Calculated properties

Q: What does harmonic transition-state theory on r²SCAN+rVV10//rev-vdW-DF2 give for the reaction Hf(N(CH3)2)2(NH3)(Cp)* → Hf(HN(CH3)2)(N(CH3)2)(NH2)(Cp)* on Hf/N-terminated HfN(100) (remark: the same calculation in rev-vdW-DF2 missed its lab check on barriers; a much lower path may exist; further bonds break past the saddle)?
A: The log10 of the forward rate constant in s⁻¹ (200 °C) is -0.1, the log10 of the forward rate constant in s⁻¹ (300 °C) is 2.3, the log10 of the forward rate constant in s⁻¹ (400 °C) is 3.9 and the log10 of the backward rate constant in s⁻¹ (300 °C) is -5.3.

Q: What does harmonic transition-state theory on rev-vdW-DF2 give for the reaction CHC* → C2* + H* on Al-terminated Ni2Al3(10-11) (remark: this method missed its lab check on barriers)?
A: The log10 of the forward rate constant in s⁻¹ (200 °C) is 3.2, the log10 of the forward rate constant in s⁻¹ (300 °C) is 5.0, the log10 of the forward rate constant in s⁻¹ (400 °C) is 6.2 and the log10 of the backward rate constant in s⁻¹ (300 °C, per site at unit coverages) is 6.7.

Task: estimate the harmonic transition-state theory on r²SCAN+rVV10//rev-vdW-DF2 result for the CH3C(CH2)NCCH3* → CH3CNC(CH2)CH2* + H* step on the (101) face of Al/Cu-terminated θ-CuAl2 (remark: the same calculation in rev-vdW-DF2 missed its lab check on barriers).
Answer: log10 of the forward rate constant in s⁻¹ (200 °C) 4.0, log10 of the forward rate constant in s⁻¹ (300 °C) 5.6, log10 of the forward rate constant in s⁻¹ (400 °C) 6.8 and log10 of the backward rate constant in s⁻¹ (300 °C, per site at unit coverages) 4.4

Q: What does harmonic transition-state theory on rev-vdW-DF2 give for the reaction MoI4* + H* → MoI3* + HI* on Si-terminated Mo3Si(110) precovered with 14.8 H per nm² (1.35 nm² cell) (remark: this method missed its lab check on clean surfaces' barriers; the layer rearranges into a higher form than its reference, and a lower one may exist; an adsorbed state may be short-lived; the barrier may be far too high, as the path may not begin at the reactant's lowest pose; only an estimate, as no saddle converged; may be too fast, as any rise to the separated fragments isn't counted)?
A: The log10 of the forward rate constant in s⁻¹ (200 °C, per site at unit coverages) is -12.8, the log10 of the forward rate constant in s⁻¹ (300 °C, per site at unit coverages) is -8.1 and the log10 of the forward rate constant in s⁻¹ (400 °C, per site at unit coverages) is -4.8.

Task: estimate the harmonic transition-state theory on rev-vdW-DF2 result for the reaction Ru(C2H5)Cp(CO)2* + H* → Ru(C2H5)(CO)2* + CpH* on Ru(10-15) precovered with 11.8 H per nm² (1.69 nm² cell) (remark: this method missed its lab check on clean surfaces' barriers; only an estimate, as no saddle converged; may be too fast, as any rise to the separated fragments isn't counted).
Answer: log10 of the forward rate constant in s⁻¹ (200 °C, per site at unit coverages) -12.9, log10 of the forward rate constant in s⁻¹ (300 °C, per site at unit coverages) -8.1 and log10 of the forward rate constant in s⁻¹ (400 °C, per site at unit coverages) -4.7

Task: estimate the harmonic transition-state theory on r²SCAN+rVV10//rev-vdW-DF2 result for the reaction Pt(CH3)3(Cp)* + O* → Pt(CH3)3* + cyclo[CH(O)CHCHCHCH]* on Pt(111) (remark: the same calculation in rev-vdW-DF2 missed its lab check on barriers; only an estimate, as no saddle converged).
Answer: log10 of the forward rate constant in s⁻¹ (200 °C, per site at unit coverages) 7.2, log10 of the forward rate constant in s⁻¹ (300 °C, per site at unit coverages) 8.4, log10 of the forward rate constant in s⁻¹ (400 °C, per site at unit coverages) 9.2 and log10 of the backward rate constant in s⁻¹ (300 °C, per site at unit coverages) -11.2

Q: What does harmonic transition-state theory on optB88-vdW//rev-vdW-DF2 give for the reaction Ir(hfac)(CO)2* → Ir(CO)2* + hfac* on Ir(111) precovered with 5.6 NH per nm² (1.61 nm² cell, hfac: hexafluoroacetylacetonate) (remark: the same calculation in rev-vdW-DF2 missed its lab check on clean surfaces' barriers; the layer rearranges into a lower form than its reference; the layer has a lower arrangement that the search missed; the barrier may be too high, as the path starts above the reactants' lowest state; counts from the reactant's rearranged layer; the top may be too high, as its layer is in a higher form than the reactant's; the search may have missed a lower arrangement of the layer; may be too fast, as any rise to the separated fragments isn't counted)?
A: The log10 of the forward rate constant in s⁻¹ (200 °C) is -5.6, the log10 of the forward rate constant in s⁻¹ (300 °C) is -2.5 and the log10 of the forward rate constant in s⁻¹ (400 °C) is -0.3.

Task: estimate the harmonic transition-state theory on RPBE//rev-vdW-DF2 result for the dissociation of adsorbed SiH3CH3 into adsorbed SiH2CH3 and H on CO-precovered Co/Si-terminated CoSi(100) (3.4 CO/nm²) (1.17 nm² cell).
Answer: log10 of the forward rate constant in s⁻¹ (200 °C) 10.8, log10 of the forward rate constant in s⁻¹ (300 °C) 11.3, log10 of the forward rate constant in s⁻¹ (400 °C) 11.6, log10 of the backward rate constant in s⁻¹ (300 °C, per site at unit coverages) 10.0 and log10 of the reaction probability per collision from the gas (300 °C, if the layer doesn't block it) -0.6

Task: estimate the harmonic transition-state theory on rev-vdW-DF2 result for the reaction RuO2* → RuO* + O* on Al/Ru-terminated RuAl(110) (remark: this method missed its lab check on barriers).
Answer: log10 of the forward rate constant in s⁻¹ (200 °C) 9.8, log10 of the forward rate constant in s⁻¹ (300 °C) 10.4, log10 of the forward rate constant in s⁻¹ (400 °C) 10.8, log10 of the backward rate constant in s⁻¹ (300 °C, per site at unit coverages) 7.6 and log10 of the reaction probability per collision from the gas (300 °C) 0.0

Q: What does harmonic transition-state theory on rev-vdW-DF2 give for *SiH4 → *SiH3 + *H on Mo(321) predosed with fluorine to 10.8 atoms nm⁻² (1.11 nm² cell) (remark: this method missed its lab check on clean surfaces' barriers; the layer rearranges into a higher form than its reference, and a lower one may exist; an adsorbed state may be short-lived; it may split as it lands; the saddle has no imaginary mode on a rigid slab)?
A: The log10 of the forward rate constant in s⁻¹ (200 °C) is 11.4, the log10 of the forward rate constant in s⁻¹ (300 °C) is 11.6 and the log10 of the forward rate constant in s⁻¹ (400 °C) is 11.8.

Task: estimate the harmonic transition-state theory on RPBE//rev-vdW-DF2 result for the splitting of surface-bound HCOOH into surface-bound HCOO and H on the rhodium (211) surface already carrying 1.7 cyclopentadienyl ligands per square nanometer (1.78 nm² cell) (remark: the search may have missed a lower arrangement of the layer).
Answer: log10 of the forward rate constant in s⁻¹ (200 °C) 11.0, log10 of the forward rate constant in s⁻¹ (300 °C) 11.3, log10 of the forward rate constant in s⁻¹ (400 °C) 11.6 and log10 of the backward rate constant in s⁻¹ (300 °C, per site at unit coverages) 1.9

Q: What does harmonic transition-state theory on optB88-vdW//rev-vdW-DF2 give for the surface reaction AlH(CH3)2Cl* + Cu* → Al(CH3)2Cl* + CuH* on η2-CuAl(001) (setting b < c < a) with a mixed Al/Cu surface termination (remark: the same calculation in rev-vdW-DF2 missed its lab check on barriers; the saddle is only one stage's, and another may be higher; DFT didn't follow the whole path)?
A: The log10 of the forward rate constant in s⁻¹ (200 °C, per site at unit coverages) is 5.4, the log10 of the forward rate constant in s⁻¹ (300 °C, per site at unit coverages) is 6.6, the log10 of the forward rate constant in s⁻¹ (400 °C, per site at unit coverages) is 7.5 and the log10 of the backward rate constant in s⁻¹ (300 °C, per site at unit coverages) is 4.4.

Task: estimate the harmonic transition-state theory on r²SCAN+rVV10//rev-vdW-DF2 result for the reaction Ta(NH2)Cp(CO)3* → Ta(NH2)Cp(CO)2* + CO* on N-terminated ε-TaN(10-11) (remark: the same calculation in rev-vdW-DF2 missed its lab check on barriers; no saddle was found on the path).
Answer: log10 of the forward rate constant in s⁻¹ (200 °C) 12.9, log10 of the forward rate constant in s⁻¹ (300 °C) 13.1, log10 of the forward rate constant in s⁻¹ (400 °C) 13.1 and log10 of the backward rate constant in s⁻¹ (300 °C, per site at unit coverages) -0.2

Q: What does harmonic transition-state theory on r²SCAN+rVV10//rev-vdW-DF2 give for F loss from Al(CH3)3F* to give Al(CH3)3* and F* on the Al-terminated (110) facet of Al3Ta already carrying 8.6 C adatoms per nm² (1.4 nm² cell) (remark: the same calculation in rev-vdW-DF2 missed its lab check on clean surfaces' barriers; the surface itself rearranges; the layer rearranges into a lower form than its reference; the layer has a lower arrangement that the search missed; counts from the reactant's rearranged layer; may include a further rebuilding of the surface; further bonds break past the saddle)?
A: The log10 of the forward rate constant in s⁻¹ (200 °C) is 2.5, the log10 of the forward rate constant in s⁻¹ (300 °C) is 4.6 and the log10 of the forward rate constant in s⁻¹ (400 °C) is 6.1.

Task: estimate the harmonic transition-state theory on rev-vdW-DF2 result for scission of surface-bound SiH2SiH into surface-bound SiH2 and SiH on the Co/Si termination of CoSi2(110) (remark: this method missed its lab check on barriers; the barrier may be far too high, as the path may not begin at the reactant's lowest pose; no saddle, as the path falls straight to the products).
Answer: log10 of the forward rate constant in s⁻¹ (200 °C) 5.2, log10 of the forward rate constant in s⁻¹ (300 °C) 6.6, log10 of the forward rate constant in s⁻¹ (400 °C) 7.6 and log10 of the backward rate constant in s⁻¹ (300 °C, per site at unit coverages) 7.1

Q: What does harmonic transition-state theory on rev-vdW-DF2 give for the reaction CH2NH* → CHNH* + H* on Al-terminated D023-ZrAl3(110) (remark: this method missed its lab check on barriers)?
A: The log10 of the forward rate constant in s⁻¹ (200 °C) is 6.6, the log10 of the forward rate constant in s⁻¹ (300 °C) is 7.7, the log10 of the forward rate constant in s⁻¹ (400 °C) is 8.5, the log10 of the backward rate constant in s⁻¹ (300 °C, per site at unit coverages) is 7.0 and the log10 of the reaction probability per collision from the gas (300 °C) is 0.0.